Calculated properties

We ran DFT (r2SCAN) on tetragonal Ag₂CuGeS₄ (No. 82) and found that its unsigned quadrupole coupling constant (QCC) of Ge is 0.913 MHz, its frequency of the uppermost Ge NQR line is 0.152 MHz, its zz component of the S electric-field-gradient tensor in its principal axis system is 12.2 ×10²¹ V/m², its ηQ(S) is 0.10, its unsigned quadrupole coupling constant (QCC) of S is 20.4 MHz and its frequency of the uppermost S NQR line is 10.2 MHz.
When SrAuScSe3 (C2/m) is calculated with DFT (r2SCAN), the unsigned quadrupole coupling constant (QCC) of Sc is 8.24 MHz and the frequency of the uppermost Sc NQR line is 1.75 MHz.
We ran DFT (r2SCAN) on Ti2FeNiBi2 (I-42d) and found that its unsigned quadrupole coupling constant (QCC) of Bi is 74.0 MHz and its frequency of the uppermost Bi NQR line is 11.6 MHz.
When rhombohedral Rb₃La₃PuO₈ (No. 166) is calculated with r2SCAN+U, the unsigned quadrupole coupling constant (QCC) of La is 118 MHz and the frequency of the uppermost La NQR line is 25.2 MHz.
When monoclinic RbKFeCl₄ (No. 4) is calculated with r2SCAN+U+rVV10, the unsigned quadrupole coupling constant (QCC) of K is 1.37 MHz, the frequency of the uppermost K NQR line is 0.689 MHz, the zz component of the Fe electric-field-gradient tensor in its principal axis system is 18.9 ×10²¹ V/m² and the ηQ(Fe) is 0.12.
We ran DFT (r2SCAN) on tetragonal LaTiTaGe₂ (No. 119) and found that its unsigned quadrupole coupling constant (QCC) of Ti is 17.5 MHz, its frequency of the uppermost Ti NQR line is 3.74 MHz, its zz component of the Ta electric-field-gradient tensor in its principal axis system is 2.15 ×10²¹ V/m², its ηQ(Ta) is 0.00, its unsigned quadrupole coupling constant (QCC) of Ta is 165 MHz and its frequency of the uppermost Ta NQR line is 35.3 MHz.
When tetragonal BiGa₂Te₄ (No. 87) is calculated with r2SCAN+rVV10, the unsigned quadrupole coupling constant (QCC) of Ga is 3.15 MHz, the frequency of the uppermost Ga NQR line is 1.58 MHz, the zz component of the Te electric-field-gradient tensor in its principal axis system is -19.7 ×10²¹ V/m² and the ηQ(Te) is 0.64.
When Rh4Pd2In2C (P4/mmm) is calculated with DFT (r2SCAN), the unsigned quadrupole coupling constant (QCC) of In is 28.7 MHz, the frequency of the uppermost In NQR line is 4.78 MHz, the zz component of the C electric-field-gradient tensor in its principal axis system is -0.41 ×10²¹ V/m² and the ηQ(C) is 0.00.
We ran DFT (r2SCAN) on tetragonal GdCo₂Si₂ (No. 139) and found that its unsigned quadrupole coupling constant (QCC) of Co is 39.6 MHz, its frequency of the uppermost Co NQR line is 8.49 MHz, its zz component of the Si electric-field-gradient tensor in its principal axis system is 2.36 ×10²¹ V/m² and its ηQ(Si) is 0.00.
When tetragonal SrSc₂Pd₃ (No. 123) is calculated with DFT (r2SCAN), the unsigned quadrupole coupling constant (QCC) of Sc is 6.34 MHz and the frequency of the uppermost Sc NQR line is 1.36 MHz.
We ran r2SCAN+rVV10 on tetragonal SrCoZnP (No. 129) and found that its unsigned quadrupole coupling constant (QCC) of Co is 15.7 MHz, its frequency of the uppermost Co NQR line is 3.36 MHz, its zz component of the Zn electric-field-gradient tensor in its principal axis system is 2.47 ×10²¹ V/m², its ηQ(Zn) is 0.00, its unsigned quadrupole coupling constant (QCC) of Zn is 7.28 MHz and its frequency of the uppermost Zn NQR line is 2.18 MHz.
We ran DFT (r2SCAN) on tetragonal ScAg₈Al₄ (No. 139) and found that its unsigned quadrupole coupling constant (QCC) of Al is 2.92 MHz and its frequency of the uppermost Al NQR line is 0.852 MHz.
We ran r2SCAN+rVV10 on triclinic C₁₁H₉ClN₄OS₂ (No. 2) and found that its unsigned quadrupole coupling constant (QCC) of Cl is 68.2 MHz and its frequency of the uppermost Cl NQR line is 34.2 MHz.
When orthorhombic La₂Pt₉Al (No. 65) is calculated with DFT (r2SCAN), the unsigned quadrupole coupling constant (QCC) of Al is 12.2 MHz and the frequency of the uppermost Al NQR line is 3.56 MHz.
When tetragonal ScAsS (No. 129) is calculated with DFT (r2SCAN), the unsigned quadrupole coupling constant (QCC) of S is 4.62 MHz and the frequency of the uppermost S NQR line is 2.31 MHz.
We ran DFT (r2SCAN) on CaLaPt5Ge2 (P4/mmm) and found that its unsigned quadrupole coupling constant (QCC) of Ge is 20.0 MHz and its frequency of the uppermost Ge NQR line is 3.34 MHz.